With DFT (r2SCAN), we obtain for Cu3CoW4Nb4Ti4 (space group P-43m) a crystal density of 10.35 g/cc, an average nearest-neighbor distance ⟨dNN⟩ of 2.711 Å, a lattice parameter a of 6.287 Å and a mean distance d_avg of the 8 nearest atoms from the W site of 2.722 Å.
With DFT (PBEsol), we obtain for PtCo8 (space group I4/mmm) (under uniaxial strain of +1% in the [110] direction) an average strain perpendicular to the loading direction of -0.362 %.
With DFT (PBEsol), we obtain for Ni2ZnLu2 (space group Immm) a density of states N(E) averaged over approximately EF ± 0.2 eV of 0.584 states/eV per atom, a shear modulus (VRH average) of 43.62 GPa, a VRH Young's modulus of 115.3 GPa, a Voigt-Reuss-Hill Poisson ratio ν_VRH of 0.322, a longitudinal wave speed cL in a polycrystal of 3.965 km s⁻¹ and a speed of sound (shear waves, polycrystal) of 2.033 km s⁻¹.
With MACE-MPA-0 (machine-learned potential), we obtain for SnHg2Cu4GeTe8 (space group Amm2) a shear modulus (VRH average) of 15.82 GPa, a VRH Young's modulus of 42.11 GPa, a Voigt-Reuss-Hill Poisson ratio ν_VRH of 0.331, a longitudinal wave speed cL in a polycrystal of 3.146 km s⁻¹, a speed of sound (shear waves, polycrystal) of 1.581 km s⁻¹ and a ΘD (elastic) of 168.7 K.
Calculations on InTe2 (space group P63/mmc) with r2SCAN+D3(BJ) yield an E_form of -0.13 eV atom⁻¹.
With hybrid DFT (HSE06), we obtain for Ir4AgCu (space group Amm2) (+2.4% uniaxial strain along [010]) an average volume per atom of 14.4 A^3/atom.
With EAM (force field), we obtain for Co3FePdNi3 (space group P4mm) an average volume per atom of 11.6 A^3/atom.
Calculations on YGaCO (space group R-3m) with SCAN+rVV10 yield an E_form of -1.58 eV atom⁻¹.
Calculations on InCu2Sb (space group P4/mmm) with DFT (PBEsol) yield a minimum optical phonon frequency ω_min at the Γ point (imaginary modes negative) of -43.36 cm⁻¹.
With DFT (r2SCAN), we obtain for SnPdTi6 (space group P3) (remark: doubtful: the average over energy may be far from the value at the Fermi level itself, and can even change the other way) a density of states N(E) averaged over approximately EF ± 0.4 eV of 1.082 states/eV per atom.
With DFT (PBEsol), we obtain for Sc2InGa2N5 (space group P-1) (P-1 order with 44% unlike pairs) an average volume per atom of 10.8 A^3/atom.
Calculations on Na2H4ScO4Cl (space group P4/nmm) with DFT (PBEsol) yield an electron effective mass m* of 0.49 mₑ.
With AM05, we obtain for Lu4Ge3 (space group I-43d) (at 1.5 GPa) (remark: doubtful: the average over energy may be far from the value at the Fermi level itself, and can even change the other way) a density of states N(E) averaged over approximately EF ± 0.4 eV of 0.369 states/eV per atom.
With DFT (PBEsol), we obtain for MoZr2Ge2 (space group P4/mbm) (biaxially strained by +1% in the (100) plane) an average volume per atom of 17.6 A^3/atom.
Calculations on As4S5 (space group P21/m) with r2SCAN+D4 (remark: doubtful: it includes the strain energy of another functional's geometry) yield an E_form of -0.21 eV atom⁻¹.
With SevenNet-l3i5 (machine-learned potential), we obtain for Cd4OS3 (space group Pmn21) an average volume per atom of 23.5 A^3/atom.
With DFT (PBEsol), we obtain for RbCsO2 (space group C2) (C2 chemical order, 62% hetero-pairs) an electron effective mass m* of 1.03 mₑ.
With PET-OMat-S (machine-learned potential), we obtain for Ir2MnSm2 (space group C2/m) an incompressibility of 104 GPa.
Calculations on ZnLiTlS2 (space group I-4m2) with PET-MAD-S 1.6 (machine-learned potential) yield an average volume per atom of 20.8 A^3/atom.
With DFT (PBEsol), we obtain for Nb2Li3S11 (space group C2/c) an average volume per atom of 22.3 A^3/atom.
Calculations on In3BP4 (space group Imm2) (biaxially strained by +2.4% in the (001) plane) with v2-sregTM yield a density of states N(E) averaged over approximately EF ± 0.2 eV of 0.054 states/eV per atom.
With MACE-MPA-0 (machine-learned potential), we obtain for Sr2CdSb2 (space group Cmc21) an incompressibility of 27 GPa.
Calculations on Hf4NbC4 (space group I4/m) (-2% biaxial strain in the (001) plane) with DFT (PBEsol) yield a calculated band gap of 0.00 eV.
With DFT (r2SCAN), we obtain for CaSrRb2AsP (space group Pm) (under uniaxial strain of +3% in the [100] direction) (remark: doubtful) a mh* (harmonic average over directions) of 1.231 mₑ.
With hybrid DFT (HSE06), we obtain for GaAlZn8Ti10 (space group I4/mmm) an E_form of -0.22 eV atom⁻¹.
Calculations on PtNb2Si2 (space group Immm) with DFT (PBEsol) yield a ΘD (elastic) of 466.3 K.
With SevenNet-l3i5 (machine-learned potential), we obtain for AlB2-type chromium diboride (under uniaxial strain of -1% in the [0001] direction) a strain energy per atom of 0.743 meV/atom and a uniaxial stress (tension positive) of -3.073 GPa.
With DFT (PBEsol), we obtain for Al3Tl2P3S3 (space group Pmm2) an electron effective mass m* of 0.19 mₑ.
Calculations on MoFe3 (space group Pm-3n) with MS-B86bl (remark: doubtful) yield an average volume per atom of 12.5 A^3/atom.
With DFT (r2SCAN), we obtain for Al4Ru5W (space group P4/mmm) a density of states N(E) averaged over approximately EF ± 0.2 eV of 0.705 states/eV per atom.
Calculations on Ag2SrBaPSb (space group Imm2) with optPBE-vdW yield a density of states N(E) averaged over approximately EF ± 0.4 eV of 0.143 states/eV per atom.
Calculations on Cu2SiSe2S (space group Cmc21) with PBEsol+D3(BJ) (remark: doubtful: it includes the strain energy of another functional's geometry) yield an E_form of -0.30 eV atom⁻¹.